Crystal & Symmetry & System & Method & Remark & Formation energy E$_{f}$ [eV] \\
\hline
orthorhombic Nb$_{5}$Te & #65 & neutral Te monovacancy, Nb-rich limit, 24-atom supercell & optB86b-vdW & doubtful: it includes the strain energy of another functional's geometry & 3.05 \\
orthorhombic HfPtPd$_{2}$ & #63 & neutral Pd monovacancy, 32-atom supercell, referenced to the pure elements & DFT (PBEsol) & - & 2.22 \\
trigonal barium silicide & #164 & neutral H at an interstitial site, Ba-rich limit, 27-atom supercell & OFR2 & doubtful: it includes the strain energy of another functional's geometry & -0.07 \\
orthorhombic Y$_{3}$MoC$_{3}$ & #63 & neutral C monovacancy (site 2 of 2), 28-atom supercell, referenced to the pure elements & hybrid DFT (HSE06) & doubtful: it includes the strain energy of another functional's geometry & 1.60 \\
rhombohedral Ti$_{4}$C$_{3}$Bi & #166 & neutral Ti monovacancy (6-fold site), 32-atom supercell, referenced to the pure elements & hybrid DFT (HSE06) & doubtful: it includes the strain energy of another functional's geometry & 6.88 \\
cubic YIn$_{3}$N$_{4}$ & #221 & neutral N monovacancy (next to 6 In), 32-atom supercell, referenced to the pure elements & DFT (PBEsol) & - & 1.34 \\
hexagonal BaZnGa & #187 & neutral Zn self-interstitial, 24-atom supercell, referenced to the pure elements & PET-OMat-S (machine-learned potential) & - & 0.44 \\
AuCu3-type lanthanum tristannide & - & neutral La monovacancy, Sn-rich limit, 32-atom supercell & DFT (r2SCAN) & doubtful: it includes the strain energy of another functional's geometry & 0.23 \\
monoclinic Li$_{2}$SnS$_{3}$ & #15 & neutral Sn-on-S antisite defect (site 2 of 3), 24-atom supercell, referenced to the pure elements & DFT (r2SCAN) & - & 2.57 \\
triclinic AuGaTe$_{2}$ & #1 & neutral Te monovacancy (site 4 of 4), 32-atom supercell, referenced to the pure elements & N12 & doubtful: it includes the strain energy of another functional's geometry & 1.10 \\
Pd5Al3 & P63/mcm & neutral Xe interstitial, 32-atom cell, Al-rich & DFT (PBEsol) & - & 6.25 \\
orthorhombic Hf$_{2}$Zr$_{2}$Al$_{3}$ & #65 & neutral C at an interstitial site, 28-atom supercell, referenced to the pure elements & optB86b-vdW & doubtful: it includes the strain energy of another functional's geometry & 1.07 \\
tetragonal strontium gallate & #122 & neutral Sr monovacancy, 28-atom supercell, referenced to the pure elements & hybrid DFT (HSE06) & doubtful: it includes the strain energy of another functional's geometry & 10.42 \\
Sc4GeCBi & P21/m & neutral C vacancy, 28-atom cell, from the pure elements & hybrid DFT (HSE06) & doubtful: it includes the strain energy of another functional's geometry & 2.24 \\
orthorhombic GaAl$_{5}$P$_{3}$Sb$_{3}$ & #25 & neutral Ga-on-P antisite defect (site 2 of 2), 24-atom supercell, referenced to the pure elements & DFT-LDA & doubtful: it includes the strain energy of another functional's geometry & 2.65 \\
monoclinic LiLaC$_{2}$O$_{6}$ & #15 & neutral O self-interstitial, 40-atom supercell, referenced to the pure elements & MACE-MPA-0 (machine-learned potential) & - & 1.32 \\